Computed values

1. H2O adsorbed on hydroxylated β-Ga2O3(010) with 5.8 terminal OH and 5.8 bridging OH per nm², coverage 0.73 per nm², intact: r2SCAN+rVV10 shortest bond from adsorbate O to surface Ga 2.07 Å, shortest hydrogen bond (O-H···O, from the adsorbate's H to the acceptor) 1.89 Å, largest change in O-H bond length on adsorption 0.019 Å
2. acetic acid adsorbed on bare In0.5Ga0.5As(110), coverage 0.69 per nm², intact: r2SCAN+rVV10 (remark: the alloy is an ordered stand-in) shortest bond from adsorbate O to surface Ga 2.04 Å, largest change in C-O bond length on adsorption -0.048 Å, largest change in O-H bond length on adsorption 0.031 Å, largest change in C-C bond length on adsorption -0.012 Å